| Formula | Space group | Theory | Electronic density of states N(E$_F$) with SO coupling [per eV per atom] |
|---|---|---|---|
| K$_2$SnBi$_2$ | C2/m | r²SCAN+rVV10 | 0.09 |
| Ba$_6$PtCu | R-3 | r²SCAN | 0.77 |
| Y$_4$ZnPTe$_2$ | P2/m | r²SCAN+rVV10 | 0.47 |
| Rh2NiSn | Fm-3m | r²SCAN | 0.53 |
| Ba$_4$AgI$_5$ | Immm | r²SCAN+rVV10 | 0.19 |
| HfZnAl | Imma | r²SCAN | 0.52 |
| Ca$_3$Ni$_6$Sn$_2$ | Im-3m | r²SCAN | 0.69 |
| In$_2$BiSb | P-4m2 | r²SCAN+rVV10 | 0.03 |